First-principles data

RPBE//rev-vdW-DF2 predicts that the reaction SiCH3* → CH3* + Si* on Si-terminated C54-TiSi2(111) (remark: not checked against measurements; the surface itself rearranges) has a ΔE_rxn (species adsorbed separately) of 0.35 eV.
rev-vdW-DF2//r2SCAN+rVV10 predicts that the reaction O-Hf(NEtMe)3* → O-Hf(NEtMe)(NMeCHMe)* + HNEtMe (hydrogen transfer between ligands; following O-H* + Hf(NEtMe)4 → O-Hf(NEtMe)3* + HNEtMe; the grafted Hf is bonded to one O and one OH of the surface) on hydroxylated (101) surface of α-cristobalite SiO₂, 4.9 OH nm⁻², all single silanols (in-plane supercell area 1.63 nm²) (remark: not checked against measurements; other bonds change too) has an activation energy of the reverse reaction starting from the adsorbed products of 0.77 eV and a maximum uphill energy along the full pathway through desorption, from any state to any later one of 1.76 eV.
optB88-vdW//rev-vdW-DF2 gives the reaction Cu(acac)2* → Cu(CH3C(O)CHC(CH2)O)(acac)* + H* on Cu(111) (acac: acetylacetonate) (remark: the same calculation in rev-vdW-DF2 missed its lab check) an activation barrier relative to the adsorbed reactant of 1.21 eV and an apparent activation barrier, referenced to the gas-phase reactant of -0.59 eV.
r2SCAN+rVV10//rev-vdW-DF2 predicts that the decomposition of SiH₂Br* into SiHBr* and H* over the Mo/Si-terminated (110) facet of MoSi₂ in its tetragonal phase (remark: the same calculation in rev-vdW-DF2 missed its lab check; a lower path, on which other bonds change too, may exist; further bonds break past the saddle) has an activation barrier relative to the adsorbed reactant of 0.58 eV.
optB88-vdW//rev-vdW-DF2 predicts that H abstraction from adsorbed SiH₃OC(CF₃)(CHC(CF₃)(O)), giving SiH₂OC(CF₃)(CHC(CF₃)(O))* + H*, on Ir(111) (remark: not checked against measurements; a pose with a barely broken bond is lower) has a ΔE_rxn (species adsorbed separately) of -2.98 eV.
r2SCAN meta-GGA predicts that Si on C's site in TaC (space group Fm-3m) (rich limits set by the pure elements or spontaneous vacancies, ignoring other compounds) (remark: not checked against measurements) has a solution energy of Si under Ta-rich conditions, relative to bulk Si of 3.51 eV and a solution energy of Si under C-rich conditions, relative to bulk Si of 4.14 eV.
ωB97M-V/SMD//B3LYP-D4 with 12 explicit outer waters predicts that the aqueous complexation of [Ru(H₂O)₆]³⁺ with the dianion C₄H₄O₅²⁻ yielding [Ru(C₄H₄O₅)(H₂O)₄]⁺ plus 2 H₂O (ligand, in any protonation state: L-malate) (remark: this method missed its lab check; the method's mean absolute error on like measurements is 1.8 log units) has a log K for binding at 25 °C of 11.2 and a ΔG° of reaction at 25 °C of -63.9 kJ/mol.
r2SCAN+rVV10//rev-vdW-DF2 predicts that a layer of adsorbed CHC on aluminum-terminated Al₃Ta (110) (slab cell with a surface area of 1.4 nm²) (remark: not checked against measurements; the surface itself rearranges; a forced packing, past saturation) has an E_f per adsorbate at 12.9 nm⁻² (average, referenced to CH₄(g) and H₂(g)) of 4.53 eV.
transition-state theory with Eckart tunneling on PBE0-D3(BJ)//ωB97X-D3(BJ) predicts that the gas-phase ligand exchange SiCl(CH3)3 + AlH3 → SiH(CH3)3 + AlH2Cl (remark: not checked against measurements) has a log10(k∞/cm³ molecule⁻¹ s⁻¹) at 100 °C of -14.1, a log10(k∞/cm³ molecule⁻¹ s⁻¹) at 200 °C of -14.0, a log10(k∞/cm³ molecule⁻¹ s⁻¹) at 300 °C of -13.9 and a log10(k∞/cm³ molecule⁻¹ s⁻¹) at 400 °C of -13.9.
r2SCAN+rVV10 predicts that the reaction Si-C + HF → Si-F + H-C of one molecule with one Si-C bond in non-crystalline SiC hydrogenated to 42 at.% H (cell formula Si₄₀C₄₄H₆₀) (at one 1.89 Å bond picked as typical, with the attacked Si bonded to 4 C, and the leaving C to 2 H and 2 Si at angles of 105°, 107° and 115° to the bond, at the transition state) (remark: the glass is a bond-switching model; the highest of 2 saddles; a higher saddle may lie on the way) has an imaginary frequency ωi of the unstable mode in an otherwise rigid glass of 113 cm⁻¹, a d(Si–C) between the attacked and leaving atoms of 2.87 Å, a d(Si–F) between the attacked atom and the F from the molecule of 2.13 Å, a F(molecule)–H(transferred) distance of 2.13 Å and a distance between the leaving-group carbon and the transferring hydrogen of 1.09 Å.
r2SCAN + defect scattering theory gives hafnium monosilicide (HfSi) (space group Pnma, orthorhombic) (remark: not checked against measurements; only the initial slope, as a whole at.% may add far less; spin-orbit coupling would change it) a residual resistivity per at.% excess Hf in the dilute limit, with Si vacancies as the compensating defect of 199 μΩ·cm.
optB88-vdW//rev-vdW-DF2 predicts that the reaction Al(CH3CH(CH2)CH3)Cl* → AlCl* + CH3CH(CH2)CH3* on Al/Co-terminated CoAl(110) (remark: the same calculation in rev-vdW-DF2 missed its lab check) has an activation barrier relative to the adsorbed reactant of 0.50 eV.